DFT results

We ran DFT (PBEsol) on the α-PbO2-type titania(001) surface (4.9 Å thick) and found that its E_vac − E_CBM is 4.51 eV. As measured, TiO2 (phase not stated) has an electron affinity of 4 eV.
We ran rev-vdW-DF2 on an atomically thin sheet of molybdite (molybdenum(VI) oxide) (2L) and found that its E_vac − E_CBM is 6.99 eV. In experiments on MoO3 (Pnma), the electron affinity is 6.4 eV.
When the Al₃N₄Y(112̄0) surface (P3m1) (4.9 Å thick) is calculated with DFT (PBEsol), the E_vac − E_CBM is 2.64 eV.
When the (100) surface of AgCuIn2S4 (I-4) (14.0 Å film) is calculated with HSE06 hybrid DFT, the E_vac − E_CBM is 3.92 eV.
We ran DFT (PBE) on the CdMg₂O₃(010) surface (Immm) (4.5 Å thick) and found that its E_vac − E_CBM is 3.41 eV.
When the ordered Sn₀.₅Ge₀.₅Te(010) surface (Cm) (6.4 Å thick) is calculated with HSE06 hybrid DFT, the E_vac − E_CBM is 4.09 eV.
We ran DFT (PBE) on the (110) surface of Zn3SO2 (Cmc21) (10.4 Å film) and found that its E_vac − E_CBM is 4.68 eV.
When a (112̄0)-cut slab of ordered Cd₀.₅Hg₀.₅S (≈8-Å-thick layer, film plane {110} in the underlying cubic frame) is calculated with LAK, the E_vac − E_CBM is 4.58 eV.
When the MgSSeZn(112̄0) surface (P3m1) (8.1 Å thick) is calculated with PBEsol+D3(BJ), the E_vac − E_CBM is 3.68 eV.
When a (110)-cut slab of lithium iodide (LiI) (film thickness ~11 Å) is calculated with DFT (PBEsol), the E_vac − E_CBM is 2.23 eV.
We ran DFT (PBEsol) on the (001) surface of wulfenite (PbMoO4) (I41/a) (6.0 Å film) and found that its E_vac − E_CBM is 4.07 eV.
We ran PBE0@PBE on an atomically thin sheet of boron nitride (BN) (Fmm2) (2L) and found that its E_vac − E_CBM is 0.74 eV. Experiment gives BN (cubic, F-43m) an electron affinity of -0.3 eV.
When an atomically thin sheet of BrClN₂Ti₂ (Pmm2) (3L) is calculated with HSE06 hybrid DFT (remark: doubtful), the E_vac − E_CBM is 5.30 eV.
We ran DFT (PBE) on the (110) surface of indium(III) antimonide (InSb) (6.9 Å thick) and found that its E_vac − E_CBM is 4.40 eV. Experiment gives it an electron affinity of 4.59 eV (single crystal, (110) face, photoelectric threshold minus gap).
When the Al₂GaInN₄(010) surface (Cm) (4.8 Å thick) is calculated with DFT (PBEsol), the E_vac − E_CBM is 4.29 eV.
We ran r2SCAN+D3(BJ) on a sheet of Sn3S2Se4 (R3) (2 layers) (remark: doubtful) and found that its E_vac − E_CBM is 5.39 eV.
When the (0001) surface of akimotoite (magnesium metasilicate) (9.1 Å thick) is calculated with DFT (PBEsol), the E_vac − E_CBM is 1.02 eV.
We ran r2SCAN+D3(BJ) on an atomically thin sheet of Mo₂S₅Se₃W₂ (Cm) (2L) (remark: doubtful) and found that its E_vac − E_CBM is 3.90 eV.
We ran DFT (PBE) on an atomically thin sheet of antimony sulfide (Sb₂S₃) (Pnma) (1L) and found that its E_vac − E_CBM is 4.39 eV.
We ran HSE06+D3(BJ) on the (10-10) surface of wurtzite CdSe (P63mc) (15.2 Å film) and found that its E_vac − E_CBM is 4.37 eV. Measurements on CdSe (hexagonal, P63mc) find an electron affinity of 4.95 eV.
We ran LDA+SOC on an atomically thin sheet of MoSSe (P3̄m1) (2L) and found that its E_vac − E_CBM is 4.87 eV.
We ran HSE06@PBE on an atomically thin sheet of Bi₂S₃Sb₂SeTe₂ and found that its E_vac − E_CBM is 4.54 eV.
When an atomically thin sheet of molybdenum disulphide (MoS₂) is calculated with DFT (PBEsol), the E_vac − E_CBM is 4.16 eV.
When the 4H-germanium(101̄0) surface (P6₃/mmc) (hydrogen-terminated film, 6.9 Å thick) is calculated with DFT (PBEsol), the E_vac − E_CBM is 3.56 eV.